Formula  Case  Method  Remark  Mean reaction energy per molecule [eV]  Reaction energy of putting back the most weakly held molecule [eV]
amorphous SiO2 with 4.1 OH per nm²  full inhibitor layer of 1,2,4-triazole (bound by triazole + OH* → C2H2N3* + H2O), 1.45 nm² cell, 3.4 molecules per nm²  rev-vdW-DF2//r2SCAN+rVV10  r2SCAN+rVV10 missed its lab check on layers' densities and losses; one patch of a glass that a learned potential made; the full layer is unfavourable at 200 °C and 100 Pa; the slab has a lower form; this layer may not form  0.48  0.63